Q: What does HSE give for Fe substituting for Ru in La3Ru (Pnma) (1 in 8)?
A: The substitution energy is 2.70 eV.

Task: estimate the r2SCAN+SOC result for a substitutional sulfur impurity at the antimony site (SSb) (next to 4 Ga and 2 Sb) in In2Ga3Sb5 (F222) (1/15 substitution) (remark: doubtful: it includes the strain energy of another functional's geometry).
Answer: substitution energy -0.48 eV

Task: estimate the r²SCAN result for Ge substituting for Al in LaZn2Al2 (I4/mmm) (1 in 10).
Answer: substitution energy 0.08 eV

Task: estimate the GGA-PBEsol result for a substitutional selenium impurity at the tin site (SeSn) in antiperovskite Sr3SnO (1/8 substitution) (remark: doubtful).
Answer: substitution energy -0.24 eV

Q: What does DFT-LDA give for a substitutional bismuth impurity at the germanium site (BiGe) in rhombohedral zinc orthogermanate (1/6 substitution) (remark: doubtful: it includes the strain energy of another functional's geometry)?
A: The substitution energy is 3.77 eV.

Task: estimate the GGA-PBEsol result for S substituting for Se in a sheet of SbSeCl (1 in 10).
Answer: substitution energy -0.10 eV

Task: estimate the PET-OMat-S (machine-learned potential) result for a substitutional germanium impurity at the lithium site (GeLi) in ferroelectric lithium metaniobate (1/8 substitution).
Answer: substitution energy 3.47 eV

Q: What does GGA-PBEsol give for a substitutional tantalum impurity at the germanium site (TaGe) in chalcopyrite zinc germanium diarsenide (1/8 substitution)?
A: The substitution energy is 1.45 eV.